Computed values

Task: estimate the DFT (PBEsol) result for the (101) surface of CaRhSi in P4/nmm (14.0 Å film).
Answer: specific surface energy 1.36 J/m2

Q: What does PBEsol+SOC give for the (010) surface of DyNiIn2 in Cmcm (10.2 Å film)?
A: The electron work function is 3.20 eV.

Q: What does rVV10 give for a sheet of WSnS4 in Pmmn (4 layers)?
A: The cleavage energy E$_{cl}$ is 0.47 J/m2.

Q: What does DFT (PBEsol) give for the (1 1 0) surface plane of tetragonal MnFe$_{2}$Ni$_{2}$ in P4/mmm (6.9 Å slab) (remark: doubtful)?
A: The specific surface energy is 2.91 J/m2.

Task: estimate the HSE06 hybrid DFT result for rhombohedral Hf$_{2}$Ti$_{2}$VN$_{5}$ in R-3m.
Answer: mean density of states in a window of roughly ±0.4 eV centred on E$_{F}$ 0.347 states/eV per atom

Task: estimate the HSE06 hybrid DFT result for the (1 1 0) surface plane of cubic AuSnBi in F-43m (7.2 Å slab) (remark: doubtful: the k-mesh, or the interpolation on it, may be too coarse).
Answer: electron work function 4.17 eV

Q: What does r²SCAN+rVV10 give for P incorporated on the Si sublattice (site 8 of 9) in monoclinic Sn$_{6}$GeSi$_{9}$ in Cm (1 in every 27 substituted)?
A: The ΔE$_{sub}$ is 0.40 eV.

Task: estimate the DFT (PBEsol) result for orthorhombic URuB$_{4}$ in Cmmm.
Answer: lattice constant a 7.268 angstrom, lattice parameter b 9.337 angstrom and length of lattice vector c 3.479 angstrom

Task: estimate the r2SCAN meta-GGA result for the (1 1 0) surface plane of tetragonal Au$_{5}$Cu$_{4}$Ge in P4/mmm (8.8 Å slab) (remark: doubtful).
Answer: mean density of states in a window of roughly ±0.2 eV centred on E$_{F}$ 0.332 states/eV per atom

Q: What does DFT (PBEsol) give for Mn incorporated on the Co sublattice in monoclinic Ca$_{2}$CoC$_{2}$N$_{2}$ in C2/c (1 in every 4 substituted) (remark: doubtful: it relaxed to a cell whose proportions differ from the given one's by over 8%)?
A: The mean density of states in a window of roughly ±0.4 eV centred on E$_{F}$ is 0.244 states/eV per atom, the DOS spin polarization near E$_{F}$ is 3.27 %, the total magnetic moment per cell is 0.560 μ_B and the max. atomic spin moment m$_{s}$ is 0.155 μ_B.

Task: estimate the BEEF-vdW result for an atomically thin sheet of monoclinic InBr$_{3}$ in C2/m (1 layer thick).
Answer: EA 4.91 eV

Q: What does HSE06 hybrid DFT give for the (0 0 1) surface plane of monoclinic Pb$_{2}$RuBiO$_{6}$ in P2$_{1}$/c (8.3 Å slab) (remark: not the ground state)?
A: The EA is 3.54 eV.